Simulation summary

Calculations on a sheet of ordered Hf₀.₈Zr₀.₂Se₂ with HISS+SOC yield an ionization potential (IP) of 6.3 eV.

Calculations on beta-trilithium nitride (strained +3% in shear between [112̄0] and [11̄00]) with PBEsol yield an electron effective mass m* of 0.33 mₑ.

Calculations on Zr2FeGaC in P4/mmm with HSE06 (remark: not the ground state) yield a D(E) averaged from about 0.2 eV below to about 0.2 eV above EF of 0.260 states/eV per atom, a spin polarization near EF of 43.20 % and a maximum local spin moment of 2.844 Bohr magnetons.

With vdW-DF, we obtain for Y₂C₃N₆ in C2/m, No. 12 (biaxially strained by -1.2% in the (001) plane) a calculated band-gap energy of 2.4 eV.

With HSE06, we obtain for Ni₃Rh₃Al₂ in Pmmm, No. 47 (remark: doubtful; without LO-TO splitting) a highest phonon wavenumber at q = 0 (without LO–TO splitting) of 328 1/cm.

Calculations on Ta₄V₅ in P3̄m1, No. 164 (keeping the Ta₄Nb₅ lattice) with HSE06 yield a D(E) averaged from about 0.2 eV below to about 0.2 eV above EF of 0.584 states/eV per atom, a spin polarization near EF of -41.85 % and a maximum local spin moment of 2.167 Bohr magnetons.

With r2SCAN, we obtain for LiCd₂GaTe₄ in I4̄2m, No. 121 a cell volume per atom of 33 A^3/atom.

With PBEsol, we obtain for CsMgF3 in Pm-3m (started as P4/mbm) a ΔHf of -3.2 eV atom⁻¹.